Computed values

We ran GGA-PBEsol on In2Pd2AgNi (P3m1, #156) (+2% biaxial strain in the (11-20) plane, other dimensions held) and found that its electronic DOS in a window of about ±0.2 eV centered on the Fermi energy is 0.463 states/eV per atom, its E_strain is 11.96 meV atom⁻¹ and its mean in-plane stress σ∥ (positive = tensile) is 5.648 GPa.